Simulation summary

hydroxylated (101) face of α-cristobalite SiO2 with 4.9 OH nm⁻² present as single silanols, band of the Hf-O stretch of OH bonded to Hf (the 3rd highest in wavenumber of 3 such; 2 modes per cell) at the reacting site before the step Hf-O-H* + ZrCl4 → Hf-O-ZrCl3* + HCl (earlier: HfCl4 binds at O-H and loses Cl as HCl, then H2O replaces the grafted group's Cl with OH, releasing HCl (three times)), supercell cross-section 1.6 nm²; r²SCAN+rVV10; average length of the stretching bonds 2.013 angstrom; interatomic force constant along the bond axis, from the Cartesian Hessian 15.4 eV/Å²; contrib. of named motion to band 62 %
otherwise H-terminated Si(110), band of the Ge-H stretch of GeH3 bonded to Si (one mode per cell) at the reacting site after the step GeH4(g) → GeH3* + H* (at two bonded surface atoms (bare Si and bare Si)), supercell cross-section 1.3 nm²; rev-vdW-DF2 (remark: the product may have lower forms); average length of the stretching bonds 1.536 angstrom